DFT results

Compound, Symmetry, System, Functional, Remark, Result
orthorhombic barium indium oxide, -, "In on the Ba site, Δμ at the growth limit of lowest defect ΔH_f", r2SCAN with HSE06 band edges, -, formation energy with Fermi level at valence band top (charge +1) -0.42 eV; formation energy with Fermi level at valence band top (charge 0) 1.75 eV; formation energy with Fermi level at valence band top (charge -1) 4.38 eV
SrLaInO4, Pca21, "In vacancy, in the growth that favours it most", r2SCAN with HSE06 band edges, further charges may be stable, formation energy with Fermi level at valence band top (charge +1) 3.39 eV; formation energy with Fermi level at valence band top (charge 0) 4.51 eV; formation energy with Fermi level at valence band top (charge -1) 5.68 eV; formation energy with Fermi level at valence band top (charge -2) 6.75 eV; formation energy with Fermi level at valence band top (charge -3) 8.27 eV
MgCdGe2As4, I-4, "C substitutional on As, Δμ at the growth limit of lowest defect ΔH_f", r2SCAN+rVV10 with HSE06 band edges, -, formation energy with Fermi level at valence band top (charge 0) 3.02 eV; formation energy with Fermi level at valence band top (charge -1) 3.04 eV
Rb2ZnH4, Pnma, "Li interstitial defect, Δμ from equilibrium with the host's decomposition products", r2SCAN with HSE06 band edges, -, formation energy with Fermi level at valence band top (charge +1) -2.13 eV; formation energy with Fermi level at valence band top (charge 0) 2.04 eV; formation energy with Fermi level at valence band top (charge -1) 7.43 eV